Simulation summary

Co10 Fe2 Mn2 Ni1 Pd1 in I4/mmm, #139, biaxial ε_∥ = -2%, (001) plane / DFT (PBEsol) / average volume per atom: 11 Å^3/atom